Computed values

We ran HISS on the (100) surface of YTi2Co2 (I4/mmm) (4.1 Å film) and found that its work function φ is 2.5 eV. We ran optB88-vdW on O7 Sc2 Zr2 (C2/m) and found that its formation energy from the elements is -3.7 eV/atom. We ran r2SCAN meta-GGA on Mg3Al2Pb10S15 (P1) (close pair) (remark: doubtful: it includes the strain energy of another functional's geometry) and found that its pair binding energy (negative = bound) is -0.500 eV. When an In1 Rh5 Sc4(110) slab (P4/mmm) (4.5 Å thick layer) is calculated with HSE06 hybrid DFT, the work function φ is 4.2 eV.